Crystal; System; Theory; Remark; Result
HfCp2Me2 adsorbed on TiN(111), with a full layer of O in the places of the next N; non-dissociative adsorption, θ = 1.08 nm⁻²; vdW-DF2; "not checked against measurements; an idealized termination; a bond of the surface opens"; E_slab+ads − E_slab − E_ads,free -1.07 eV
Mo(CO)6 adsorbed on Si(111)-(1×1)-H with monolayer H termination of the top Si atoms; non-dissociative adsorption, θ = 0.87 nm⁻²; ωB97M-V//r²SCAN+rVV10; not checked against measurements; E_slab+ads − E_slab − E_ads,free -0.35 eV
PMe3 adsorbed on α-cristobalite SiO2(101) with 4.9 single silanols per nm²; non-dissociative adsorption, θ = 0.61 nm⁻²; ωB97M-V//r²SCAN+rVV10; the same calculation in r2SCAN+rVV10 missed its lab check; E_slab+ads − E_slab − E_ads,free -0.64 eV
Sn(OMe)4 adsorbed on hydroxylated α-Al2O3(0001), with 15.3 bridging OH per nm²; non-dissociative adsorption, θ = 0.73 nm⁻²; HSE06-D3//r²SCAN+rVV10; not checked against measurements; E_slab+ads − E_slab − E_ads,free -2.08 eV
SiCl4/β-Si3N4(0001) with 6.0 NH2 and 6.0 NH per nm²; non-dissociative adsorption, θ = 0.67 nm⁻²; HSE06-D3//r²SCAN+rVV10; not checked against measurements; E_slab+ads − E_slab − E_ads,free -0.65 eV
CF3 on the bare NiAl(110) surface; non-dissociative adsorption, θ = 1.08 nm⁻²; r²SCAN+rVV10; "this method missed its lab check; at best metastable, as a reacted form is lower in r2SCAN+rVV10"; E_slab+ads − E_slab − E_ads,free -1.49 eV
atomic O on hydroxylated monoclinic HfO2(001) bearing 7.6 bridging OH per square nanometre; surface concentration 0.95E14 cm-2; HSE06-D3//r²SCAN+rVV10; not checked against measurements; "E_slab+ads − E_slab − E_ads,free -2.15 eV; E(adsorbate/surface) − E(surface) − ½E(O2) 0.57 eV"
Ru(EtCp)(dmpd) adsorbed on Ru(0001); dmpd: 2,4-dimethylpentadienyl; optB88-vdW//rev-vdW-DF2; "the same calculation in rev-vdW-DF2 missed its lab check; an adsorbed state has a lower form, perhaps behind a barrier"; "chemisorption or physisorption energy (negative if bound) -1.49 eV; formation energy relative to Ru(s), CH4(g) and H2(g) 12.59 eV"
MoO2Br2 adsorbed on Zn-precovered Mo(110) with 14.3 Zn atoms per nm²; 1.12 nm² surface supercell; optB88-vdW//rev-vdW-DF2; the same calculation in rev-vdW-DF2 missed its lab check on clean surfaces; chemisorption or physisorption energy (negative if bound) -1.45 eV
O2 adsorbate on Ir(211); -; rev-vdW-DF2; this method missed its lab check; "chemisorption or physisorption energy (negative if bound) -2.56 eV; formation energy ΔE_f with respect to gaseous H2O and H2 2.29 eV"